Calculated properties

r²SCAN gives RbGaSbH [P3m1] a directionally averaged hole effective mass (harmonic mean) of 0.135 mₑ. PBEsol predicts that SnSi₂N₄ [P2₁/m] has a directionally averaged hole effective mass (harmonic mean) of 1.286 mₑ, a G_Hill of 66.36 GPa, an E_VRH of 178.7 GPa, a maximum phonon frequency at Γ (simulation cell) of 1010 cm⁻¹, a polycrystalline Poisson's ratio ν (Hill average) of 0.347 and an empirically predicted hardness HV of 10.02 GPa.